Simulation summary

Within r2SCAN, K2PdTe2 [Cmc21] is found to have a volume per atom of 34 Å^3/atom.